Calculated properties

Calculations on monoclinic (P21/c) ZrO2 with Y on 6.25% of the cation sites and V on 6.25% of the cation sites (stress-free, one quasi-random Zr28Y2V2O64 cell) with HSE06 hybrid DFT (remark: not checked against measurements) yield a shortest edge length of the pseudo-cubic unit cell of 5.143 Å, a pseudocubic lattice parameter b$_{pc}$, with a$_{pc}$ ≤ b$_{pc}$ ≤ c$_{pc}$ of 5.173 Å and a longest pseudocubic axis of 5.371 Å.

Calculations on Cd$_{Zr}$ in ZrC [Fm$\bar{3}$m] (rich limits from the elemental reference phases or the onset of spontaneous vacancy formation, neglecting secondary compound phases) with RPBE on r2SCAN geometries (remark: not checked against measurements) yield a solution energy of Cd under Zr-rich conditions, relative to bulk Cd of 5.81 eV and a solution energy of Cd under C-rich conditions, relative to bulk Cd of 4.94 eV.

With HSE06 hybrid DFT, we obtain for P on N's site in wurtzite AlN [P63mc] (net spin 0 μB at charge +4 and 1 μB at charge +3) (remark: it has rearranged away from the named sites; the same atoms are lower as another defect; a lower electronic state was found; an unsure charge correction; one vibration describes it poorly; such barriers missed their lab check, and real ones can be far lower) an E$_{b}$ (Marcus), electron capture, q = +4 of 1.59 eV, a classical barrier to hole trapping by the defect in charge state +3, from configuration-coordinate curves of 0.66 eV and a hole capture barrier from Marcus theory (initial charge state +3) of 0.45 eV.

Calculations on the reaction Rh(CH3C(O)CHC(CH2)O)(cod)* → Rh(cod)* + CH3C(O)CHC(CH2)O* on Rh(100) (cod: 1,5-cyclooctadiene) with harmonic transition-state theory on optB88-vdW//rev-vdW-DF2 (remark: the same calculation in rev-vdW-DF2 missed its lab check on barriers; a bond is so stretched that an adsorbate may be little more than its pieces; the saddle has no imaginary mode on a rigid slab; the barrier may be too low, as DFT didn't follow the whole path) yield a log10 of the forward rate coefficient in s⁻¹ at 200 °C of 7.9, a log10 of the forward rate coefficient in s⁻¹ at 300 °C of 8.8 and a log10 of the forward rate coefficient in s⁻¹ at 400 °C of 9.3.

Calculations on the homogeneous gas-phase protolytic reaction between B(CH$_{3}$)$_{2}$(OCH$_{3}$) and CH$_{3}$OH producing B(CH$_{3}$)(OCH$_{3}$)$_{2}$ and CH$_{4}$ with r2SCAN-D4//ωB97X-D3(BJ) yield a ΔH$_{rxn}$ at 298 K of -139.3 kJ mol⁻¹.

With PBE0-D3(BJ)//ωB97X-D3(BJ), we obtain for gaseous MnCp(CO)(CNMe)⁻ (doublet, anion of: carbonyl(cyclopentadienyl)(methyl isocyanide)manganese) (remark: the quartet is spin-contaminated, so the true gap may differ much) an electronic energy of the S = 3/2 state relative to the S = 1/2 state of 0.67 eV.

Calculations on Cl$_{C}$-O$_{i}$ in 4H-SiC (4H structure, charge state -1, at the carbon site coordinated by 4 silicon atoms at 1.89 Å) with r2SCAN meta-GGA yield a Bader charge on a single C atom at 3.5 Å from the defect centre of -2.75 e, an avg. Bader charge (2 C sites, 3.6 Å from defect center) of -2.79 e, a Bader charge on a single C atom at 3.8 Å from the defect centre of -2.71 e, an avg. Bader charge (2 Si sites, 4.5 Å from defect center) of 2.76 e and a Bader charge on a single C atom at 4.8 Å from the defect centre of -2.72 e.

With binary-encounter-Bethe (BEB) theory on G0W0 levels//ωB97X-D3(BJ), we obtain for gaseous SnCl(OH)2 (name: chlorodihydroxotin) (remark: not checked against measurements) a total EI cross section (70 eV) of 11.1 Å², a total EI cross section (100 eV) of 10.8 Å², a total EI cross section (200 eV) of 8.67 Å², a total EI cross section (500 eV) of 5.12 Å² and a total EI cross section (1000 eV) of 3.11 Å².

Calculations on the band of the O-H stretch of weakly hydrogen-bonded OH bonded to Si (the higher in wavenumber of 2 such; 3 modes per cell) at the reacting site before the step O-H* + HfBr4 → O-HfBr3* + HBr on α-cristobalite SiO2(101) with 4.9 single silanols per nm² (1.6 nm² cell) with rev-vdW-DF2 yield an average bond length for the stretching mode of 0.976 Å.

Calculations on the reaction TeH(NiPr$_{2}$)(g) → TeH(g) + NiPr$_{2}$(g) with ωB97M-V//ωB97X-D3(BJ) (remark: not checked against measurements) yield a bond dissociation energy at 0 K of 1.58 eV.

With binary-encounter-Bethe (BEB) theory on G0W0 levels//ωB97X-D3(BJ), we obtain for gaseous Ni(NH2)2 (name: diamidonickel) (remark: not checked against measurements) a total electron-impact ionization cross section at the peak of 9.78 Å² and an incident electron energy at maximum ionization cross section of 88 eV.

Calculations on the band of the in-plane vibration of H bonded to three Ir (the higher in wavenumber of 2 such; one mode per cell) at the reacting site before the step OMe* + H* → MeOH (earlier: MeOH dissociates at a bond to H) on clean Ir(111) surface (in-plane cell area of 1.0 nm²) with rev-vdW-DF2 (remark: not checked against measurements) yield an infrared intensity I$_{⊥}$ (per cell, field perpendicular to the surface plane) of 0.0 km/mol.

With transition-state theory with Eckart tunneling on CCSD(T)//ωB97X-D3(BJ), we obtain for the gas-phase protolysis In(CH3)2Cl + HCl → In(CH3)Cl2 + CH4 (remark: the same calculation in ωB97M-V missed its lab check on rates; its basis overbinds saddles with such heavy atoms, so the barrier is probably too low) a log10(k$_{∞}$/cm³ molecule⁻¹ s⁻¹) at 100 °C of -18.5, a log10(k$_{∞}$/cm³ molecule⁻¹ s⁻¹) at 200 °C of -17.3, a log10(k$_{∞}$/cm³ molecule⁻¹ s⁻¹) at 300 °C of -16.5 and a log10(k$_{∞}$/cm³ molecule⁻¹ s⁻¹) at 400 °C of -16.0.

Calculations on an m-ZrO$_{2}$ ($\bar{1}$11) slab in vacuum (P21/c, 6 cation layers) (2 substitutional Nd (Zr site, second cation layer) and 1 V_O per 44 Å² supercell, clean slab) with r2SCAN on r2SCAN+rVV10 geometries (remark: not checked against measurements; includes a move of the O vacancy to the surface) yield a Nd doping energy relative to hexagonal Nd$_{2}$O$_{3}$ as reactant and monoclinic ZrO$_{2}$ as product of 0.355 eV per Nd and a change in vacuum-level discontinuity on dopant incorporation (surface near the dopants minus remote surface) of -0.17 eV.

Calculations on antipolar orthorhombic (Pbca) ZrO2 with S on 3.12% of the anion sites (no external stress, supercell composition Zr$_{32}$O$_{62}$S$_{2}$) with HSE06 on r2SCAN+rVV10 geometries (remark: not checked against measurements) yield a HOMO energy relative to the polar Pca2_1 phase, anion-aligned of -0.82 eV and an anion-aligned conduction band edge, with the polar Pca21 phase's conduction band edge as zero of -0.13 eV.

Calculations on the gas-phase dissociative electron attachment e⁻ + Fe(C2Me2)(CO)4 → Fe(C2Me2)(CO)3⁻ + CO (C2Me2: 2-butyne) with r2SCAN-D4//ωB97X-D3(BJ) (remark: not checked against measurements; the double hybrid and the other functionals disagree) yield a thermochemical threshold E$_{th}$(0 K) of -0.83 eV.

Calculations on CoCp2 adsorbed on Si(100)-(2×1), with one NH2 and one H on each dimer, and every NH2 on the same side of the row (coverage 0.85 per nm², intact) with r2SCAN+rVV10 yield a shortest nonbonded distance from C of the adsorbed species to H of the substrate surface of 2.55 Å, a largest adsorption-induced change in Co-C bond length of -0.040 Å and a maximum change in C–C bond length upon adsorption of 0.018 Å.

With transition-state theory on RPBE with PBEsol's prefactor, we obtain for a single Ir atom adsorbed at an A-type, square-microfaceted step of Hf(0001) (remark: the same calculation in r2SCAN+rVV10 missed its lab check on barriers; the slab's magnetism may be an artefact; the prefactor is assumed, and may be tenfold off) a Γ$_{hop}$ per path for step descent at 25 °C of 0.0053 s⁻¹, a Γ$_{hop}$ per path for step descent at 100 °C of 4.8 s⁻¹, a Γ$_{hop}$ per path for step descent at 250 °C of 11000 s⁻¹ and a Γ$_{hop}$ per path for step descent at 400 °C of 840000 s⁻¹.

With r2SCAN-D4/SMD//B3LYP-D4, we obtain for the aqueous oxidation of the Ge-Si bond of GeH2(SiH3)-SiH3 (a cluster model of SiGe) by H2O2 (2 further explicit waters, etchant at 1 mol/L, multistep oxidation) (remark: this method missed its lab check; the change with temperature is unreliable; ωB97M-V's barriers for Ge and SiGe are far above those from measured etch rates) a base-10 logarithm of the per-bond Eyring rate in s⁻¹ at 80 °C and an etchant concentration of 1 mol L⁻¹ of -4.2.

With RPBE//rev-vdW-DF2, we obtain for AlH2(dmap) adsorbed on Al/Cu-terminated θ-CuAl2(101) (dmap: 1-dimethylamino-2-propoxide) (remark: the same calculation in rev-vdW-DF2 missed its lab check; a bond is so stretched that an adsorbate may be little more than its pieces) an adsorbate binding energy (negative = attractive) of -0.61 eV and a formation energy w.r.t. Al(s) + CH$_{4}$(g) + H$_{2}$O(g) + NH$_{3}$(g) + H$_{2}$(g) of 4.48 eV.

Calculations on a Ga atom (bonded to 4 O; 2.63 Å from the defect) at interstitial H (charge -1; as H on metal; nearest metals Ga at 1.7 Å, Zn at 1.7 Å, Ga at 2.6 Å, Zn at 2.9 Å and Zn at 3.3 Å) in amorphous GaZnO_x (Ga/Zn = 1/2) with LAK on r2SCAN geometries (remark: such values missed their lab check; a learned potential made the glass; usually not the lowest form at this charge) yield a ⁷¹Ga C_Q of 10.5 MHz.

With B3LYP-D4/C-PCM with no outer waters, we obtain for [AsO(C$_{6}$H$_{4}$O$_{2}$)]- (solvent: water) (trigonal pyramidal, singlet, ligand bound by 2 phenolic O; ligand, in any protonation state: catecholate) a zero-point energy correction of 234.4 kJ mol⁻¹ and a coordination number of As of 3.

With optB88-vdW//rev-vdW-DF2, we obtain for the 1:2 reaction of gaseous Mo(C$_{6}$H$_{6}$)$_{2}$ and SiH$_{2}$I$_{2}$ yielding one formula unit of solid MoSi$_{2}$ plus C$_{6}$H$_{6}$(g), 3 C$_{2}$H$_{2}$(g) and 4 HI(g) (remark: this method missed its lab check, putting depositions too far uphill) a reaction energy (electronic) of 6.79 eV, a ΔG$_{rxn}$ (200 °C, each gas at 1 bar) of 2.82 eV, a ΔG$_{rxn}$ (300 °C, each gas at 1 bar) of 2.08 eV and a ΔG$_{rxn}$ (400 °C, each gas at 1 bar) of 1.34 eV.

Calculations on the homogeneous gas reaction in which NbHF$_{4}$ and SiH$_{4}$ swap ligands to yield NbH$_{2}$F$_{3}$ and SiH$_{3}$F with ωB97X-D3(BJ) yield a distance between the newly bonded Nb and H atoms in the first product of 1.73 Å, a Mayer bond order of the new Nb-H bond in the first product of 0.98, a Nb Hirshfeld charge (first product) of 0.95 e, a r(Si–F) for the bond formed in the second product of 1.61 Å, a Mayer's bond order for the new silicon-fluorine bond in the second-listed product of 1.06 and a q(Si) (Hirshfeld, second product) of 0.43 e.